Computed values

HSE06 predicts that the N$_\text{O}$–Si$_\text{La}$ center in hexagonal La$_2$O$_3$ (P-3m1) (charge +3, spin 1/2, on the O site with 4 La at a mean 2.39 Å, about C1 symmetry, nucleus: La with 7 O at 2.33 to 2.80 Å and 1 N at 3.01 Å, 3.01 Å from the atom with the most spin) (remark: the isotropic part lacks core polarization) has an eigenvalue of the ¹³⁹La hyperfine interaction tensor with the smallest absolute value of -12.2 MHz, a principal ¹³⁹La hyperfine coupling of second-largest magnitude of -17.2 MHz and an eigenvalue of the ¹³⁹La hyperfine interaction tensor with the largest absolute value of -22.6 MHz.